First-principles data

| compound | symmetry | method | result | observed |
|---|---|---|---|---|
| A15 Ti3Ir | - | DFT-LDA | electronic DOS in a window of about ±0.2 eV centered on the Fermi energy 1.347 states/eV per atom | - |
| LaYIn2Sc4Te4 | I4mm | HSE | formation energy per atom -0.7 eV atom⁻¹ | - |
| PdSn | Cmcm | BEEF-vdW | theoretical bandgap energy 0.0 eV | PdSn (B31, Pnma): band gap = 0 eV (a metal, no gap) |
| Mg4S2SeTe | R3m | GGA-PBEsol | theoretical Eg^dir 1.294 eV | - |